formula; symmetry; method; result
NbCo2Zn; Fm-3m; r2SCAN meta-GGA; "shear modulus 99 GPa; Young's modulus E 250 GPa"
Ba₂SrLa₂Cu₂Ti₃O₁₅; Pc; r²SCAN+U; "maximum local moment m_max 0.62 μB; magnetisation μ0M 0.00 T; magnitude of the spin polarization at the Fermi level 0.00 %; energy gain of the FM state over the most stable alternative spin configuration -31 meV per magnetic atom"